Calculated properties

At the r2SCAN+rVV10 level, InAsSe₃ (R-3) shows a formation energy of -0.31 eV/atom. According to r2SCAN meta-GGA, Cr₃Ni₃C (Fd-3m) has a shear modulus of 97 GPa and a Young's modulus of 244 GPa. According to r2SCAN meta-GGA, the Fe₃CoAl₄ (110) surface (I4/mmm) has a surface energy of 2.04 J/m2. At the r2SCAN meta-GGA level, TiV4W3 (P-4m2) shows a largest atomic moment of 0.95 μB, a magnetisation of 0.25 T and a size of the spin polarisation at Fermi level of 33 %. According to r2SCAN+rVV10, B₂SeS₂ (Cc) has a density of 3.68 g/cm³, an energy above competing phases of 86 meV/atom and a cohesive energy of 4.60 eV/atom. According to r2SCAN meta-GGA, Mn5FeIr3 (Cmcm) has a largest atomic moment of 3.63 μB, a magnetisation of 0.00 T, a size of the spin polarisation at Fermi level of 0.00 % and a lead of parallel spins over the best other order of -213 meV per magnetic atom. According to r2SCAN meta-GGA, Cr4Si3 (P2) has a largest atomic moment of 2.84 μB, a magnetisation of 0.08 T, a size of the spin polarisation at Fermi level of 21 % and a lead of parallel spins over the best other order of -31 meV per magnetic atom. At the r2SCAN+D4 level, the Nb₂VSe₈S (001) surface (P2₁/m) shows a surface energy of 0.24 J/m2. According to r2SCAN+U, CrP₂O₇ (P2₁/c) has a magnetisation of 0.19 T and a lead of parallel spins over the best other order of 5 meV per magnetic atom. According to r2SCAN+rVV10, LaSbTe₃ (Ama2) has a computed band gap of 0.00 eV. At the optB86b-vdW level, Zn₂ScAlS₅ (P3m1) shows a computed least direct gap of 1.66 eV. At the r2SCAN meta-GGA level, Cr₂Ga₃Si (P4/mmm) shows a density of 6.17 g/cm³, an energy above competing phases of 111 meV/atom, a cohesive energy of 3.40 eV/atom and a states at Fermi level of 0.39 per eV per atom. At the r2SCAN+U+rVV10 level, Bi₃NiO₆ (P-1) shows a density of 9.27 g/cm³ and an energy above competing phases of 24 meV/atom. At the r2SCAN+rVV10 level, Hf₂MoO₇ (P2₁/c) shows a formation energy of -3.11 eV/atom. At the r2SCAN meta-GGA level, K2NaAlH6 (Fm-3m) shows a formation energy of -0.34 eV/atom. According to r2SCAN meta-GGA, the U₂IrZn₃ (20-21) surface (P6₃/mmc) has a surface energy of 1.53 J/m2.